- Sr2Lu2O5 [P4/mmm]: HISS+SOC cell volume per atom 15.9 Å3/atom
- trigonal AgCl3Na2 [No. 164], cell parameters taken from KNa2Cl3: r2SCAN C33 33.24 GPa, C44 3.35 GPa, Poisson's ratio from the Hill-averaged bulk and shear moduli 0.389, polycrystalline P-wave velocity 2.831 km s⁻¹, transverse wave speed cT in a polycrystalline solid 1.209 km s⁻¹, Debye temperature derived from elastic moduli 139.7 K
- monoclinic Fe2Ni5Pt4Ru2 [No. 8]: r2SCAN enthalpy of formation -0.04 eV atom⁻¹
- SiCl3 [R-3], -2.4% biaxial strain in the (0001) plane, other dimensions held: r2SCAN+D3(BJ) strain energy 3.641 meV atom⁻¹, mean biaxial stress (tension positive) -0.702 GPa
- orthorhombic Al4BaO4Se4Sr [No. 21]: MACE-MPA-0 (machine-learned potential) lowest q = 0 optical phonon frequency ν_opt (minus sign if imaginary) -39.58 cm-1
- BaP2O4H4 [Ccce], -1% uniaxial strain along [001]: GW (G0W0@PBEsol) computed smallest valence-to-conduction band gap at the same k-point 7.733 eV
- delta-Al3Pd2 [No. 164]: TM DOS within ~0.2 eV of EF 0.236 states/eV per atom
- monoclinic trizinc diantimonide [No. 12]: LDA DOS within ~0.2 eV of EF 0.033 states/eV per atom
- monoclinic Ag2HgSe2SiTe2 [No. 6], [001] axis strained uniaxially by -1.2%: r2SCAN a 7.422 Å, length of lattice vector b 8.692 Å, unit cell dimension c 7.453 Å, density 6.262 g/cm³, mean NN distance 2.496 Å, smallest first-neighbour distance of silicon 2.282 Å
- Y2ScAlO6 [C2/m]: PBEsol transverse wave speed cT in a polycrystalline solid 3.864 km s⁻¹, Debye temperature derived from elastic moduli 576.0 K
- tetragonal AuFPbSe [No. 129], cell parameters taken from AgPbSeF: r2SCAN reciprocal of the direction-averaged inverse hole effective mass 0.451 m0, shear modulus (VRH average) 20.27 GPa, aggregate Young's modulus Y (VRH) 55.15 GPa, C11 103.7 GPa, C12 51.00 GPa
- monoclinic Ag5Au3 [No. 10]: r2SCAN computed bandgap energy 0.00 eV
- Fe3Au8 [C2/m]: HSE06 computed bandgap energy 0.00 eV
- rhombohedral Lu6MoO12: r2SCAN (remark: doubtful) average electron effective mass 2.99 m0
- cubic Ni4PtTi [No. 216], under 10 GPa pressure: r2SCAN DOS within ~0.2 eV of EF 0.875 states/eV per atom
- tetragonal CoIrNi5 [No. 107]: r2SCAN density 11.45 g/cm³, mean NN distance 2.475 Å, a 2.538 Å, unit cell dimension c 24.53 Å, average of the 12 shortest interatomic distances from the Ir site 2.583 Å